C replacing N (site 3 of 4) in alpha-Ge3N4 (1 of 16 replaced) was studied in PBE+D3, where its net μ_spin per cell equals 0.999 μB and its largest single-site spin moment (m_max) equals 0.389 μB.

Within r2SCAN, AsGa2N (P3m1, #156) is found to have a N(E) within ~0.2 eV of E_F of 0.129 states/eV per atom.